At the rev-vdW-DF2 level, a (010) film of PdAuSn$_8$ (around 12 Å in thickness, indices relative to the ordered structure's axes) shows a density of states within about 0.2 eV of the Fermi energy of 0.462 states/eV per atom.
According to PBE, a (001) slab of LiAg$_2$ in No. 10 (13.5 Å thick film) has a density of states within about 0.2 eV of the Fermi energy of 0.308 states/eV per atom.
At the revPBE level, a (100) slab of NiAl$_5$ in No. 65 (7.8 Å thick film) (remark: doubtful) shows a density of states within about 0.2 eV of the Fermi energy of 0.478 states/eV per atom.
At the r2SCAN+rVV10 level, B2 CoGa shows a density of states within about 0.2 eV of the Fermi energy of 0.571 states/eV per atom and an avg. Fermi velocity v$_F$ of 2.637 10⁵ m/s.